DFT results

1. GeBiGaTe<sub>4</sub> (I-4m2): DFT-PBEsol mean density of states in a window of roughly ±0.2 eV centred on E<sub>F</sub> 0.559 states/eV per atom